Calculated properties

We ran r2SCAN meta-GGA on a neutral vacant Ti site (Va_Ti) (site 3 of 4) in ordered Hf0.125Ti0.875N (space group Cmmm, no. 65) (pure-element reservoirs, 32-atom supercell) and found that its energy of formation is 2.90 eV.
When the (100) surface of Y3CBi (space group P4/mbm) (10.3 Å film) is calculated with r2SCAN meta-GGA, the density of electronic states g(E) within roughly 0.2 eV on either side of the Fermi level is 0.756 states/eV per atom.
When GaFe8 (space group I4/mmm, no. 139) is calculated with r2SCAN meta-GGA, the density of electronic states g(E) within roughly 0.2 eV on either side of the Fermi level is 0.552 states/eV per atom, the spin polarisation in the vicinity of the Fermi level is -45.47 % and the largest local magnetic moment (spin contribution) is 2.764 μB.
When a neutral C-on-Ga antisite defect (C_Ga) in GaTi2C (space group R-3m, no. 166) (64 atoms/cell) is calculated with r2SCAN meta-GGA, the average nearest-neighbor outward relaxation at the defect site is 0.028 Å and the maximum atomic displacement in the host lattice is 0.340 Å.
When Sc6GeSe2S3 (space group C2/m, no. 12) is calculated with r2SCAN meta-GGA, the cell length a is 6.549 Å, the lattice parameter b is 11.34 Å, the unit-cell parameter c is 6.554 Å, the calculated density is 4.315 g cm⁻³, the nearest-neighbor distance averaged over all atoms is 2.631 Å and the β (conventional cell) is 109.5 degrees.
We ran optB88-vdW on the (111) surface of RuRh3 (space group Pm-3m) (8.7 Å film) (remark: doubtful) and found that its density of electronic states g(E) within roughly 0.2 eV on either side of the Fermi level is 1.338 states/eV per atom.
We ran rMS-RPBEl on NbK3O2Se2 (space group Fmm2, no. 42) and found that its cell volume per atom is 33.2 Å³/atom.
We ran r²SCAN+D3(BJ)-ATM on the (001) face of In6Zr5Y (space group Immm, no. 71) (thickness t = 6.7 Å) and found that its electron work function is 3.91 eV.